HSE06 on r2SCAN geometries gives a Zn atom (bonded to 4 O; 2.93 Å from the defect) at interstitial H (charge -1; as a hydroxyl; nearest metals Zn at 2.5 Å, Zn at 2.5 Å, Zn at 2.8 Å, Zn at 2.9 Å and Ga at 3.0 Å) in amorphous gallium zinc oxide with an atomic Ga:Zn ratio of 1:5 (remark: such values missed their lab check; a learned potential made the glass; metals trap two of the electrons, and in HSE06 such forms are almost never as stable as charge +1; includes a lasting rearrangement of the glass) a ⁶⁷Zn NQCC (C_Q) of 12.6 MHz.
HSE06 on r2SCAN geometries gives a Zn atom (bonded to 4 O; 3.59 Å from the defect) (the higher in coupling of 2 such) at an O vacancy (charge +2; the missing O was bonded to 1 In and 3 Zn; nearest metals Zn at 2.4 Å, Zn at 2.5 Å, Zn at 2.7 Å, Zn at 3.1 Å and In at 3.1 Å) in amorphous indium zinc oxide with an atomic In:Zn ratio of 1:5 (remark: such values missed their lab check; a learned potential made the glass; includes a lasting rearrangement of the glass) a ⁶⁷Zn NQCC (C_Q) of 24.8 MHz.